* bare Ru(0001), reaction CH3O3S* + H2 → MeSO3H + H* at a full inhibitor layer of methanesulfonic acid (bound by MeSO3H → CH3SO3* + ½ H2; 5.7 per nm²), 1.57 nm² cell, gas at 10 Pa: transition-state theory on rev-vdW-DF2//r2SCAN+rVV10 (remark: r2SCAN+rVV10 missed its lab check on layers' densities and losses; the reference surface relaxed to a lower form) E_a,des of the gaseous product at 250 °C (Arrhenius) 0.91 eV, log10(k_des/s⁻¹) of the gaseous product at 250 °C 10.0